Simulation summary

Sc2O3 (amorphous), one H2 molecule
functional: r²SCAN+rVV10
remark: not checked against measurements; a learned potential made the glass; for the intact gas, which may also react with the glass
solution energy at the lowest site (from the free gas, negative if bound, median over 5 cells): 0.41 eV
solution energy at the lowest site with zero-point energy (from the free gas, negative if bound, median over 5 cells): 0.59 eV

amorphous Hf2Si2O5N2, one Ar atom
functional: rev-vdW-DF2 on r²SCAN+rVV10 geometries
remark: not checked against measurements; a learned potential made the glass; in some cells the energy may include a settling of the glass
solution energy at the lowest site (from the free gas, negative if bound, median over 5 cells): 0.31 eV